AM05 predicts that GaAlO2 in R-3m (-2.4% uniaxial strain along [1-100]) has a volume of 10.2 Å^3/atom.